Q: What does r²SCAN+U+rVV10 give for LiAlTiO4 (No. 95)?
A: The theoretical density is 3.56 g/cc and the energy above the convex hull of competing phases is 35 meV per atom.

Q: What does r²SCAN+rVV10 give for rhombohedral K2Sn2O3?
A: The theoretical density is 4.16 g/cc, the energy above the convex hull of competing phases is 8 meV per atom and the cohesive energy Ec is 4.10 eV/atom.
Experiment gives K2Sn2O3 (R-3m) a density of 3.98 g/cm³ (rhombohedral).